First-principles data

the palladium aluminum telluride Pd<sub>8</sub>Al<sub>2</sub>Te in C2/m was studied in r²SCAN, where its minimum Pd–Al interatomic distance equals 2.45 Å and its minimum Pd–Te interatomic distance equals 2.67 Å.
Within r²SCAN, Ba<sub>2</sub>GaO<sub>3</sub>F in P4/nmm is found to have an E above hull of 42 meV/atom, an atomization energy per atom of 5.26 eV per atom and a mass per unit volume of 6.23 g cm⁻³.
Within r²SCAN, Bi4MnS7 in C2/m is found to have a net magnetic moment μ of 0.00 μ_B/atom.
Al<sub>3</sub>O<sub>3</sub>(PO<sub>4</sub>) in R3m was studied in r²SCAN, where its second-order elastic constant C<sub>11</sub> equals 310 GPa, its second-order elastic constant C<sub>12</sub> equals 119 GPa, its second-order elastic constant C<sub>13</sub> equals 123 GPa, its second-order elastic constant C<sub>33</sub> equals 347 GPa, its second-order elastic constant C<sub>44</sub> equals 93.0 GPa and its second-order elastic constant C<sub>14</sub> equals -10.1 GPa.
the barium platinum selenide Ba<sub>5</sub>PtSe<sub>4</sub> in I4/mmm was studied in r2SCAN+rVV10, where its ΔE<sub>f</sub> equals -2.04 eV per atom.
Within r2SCAN+rVV10, C<sub>14</sub>H<sub>18</sub>MgO<sub>6</sub> in P2<sub>1</sub>/c is found to have a B<sub>0</sub> of 14 GPa.
Within r2SCAN+rVV10, Rb2Mg3I8 in C2/m is found to have a ΔE<sub>f</sub> of -1.34 eV per atom.
Within r²SCAN, intermetallic BaCaCu<sub>2</sub>Ga<sub>2</sub> in P-3m1 is found to have a V<sub>zz</sub>(Ba) of -13.2 ×10²¹ V/m², a Ba quadrupolar asymmetry parameter η<sub>Q</sub> of 0.00, a magnitude of the Ba quadrupole coupling constant of 75.4 MHz, a highest-frequency Ba NQR line of 37.7 MHz, a V<sub>zz</sub>(Ca) of 0.48 ×10²¹ V/m² and a Ca quadrupolar asymmetry parameter η<sub>Q</sub> of 0.00.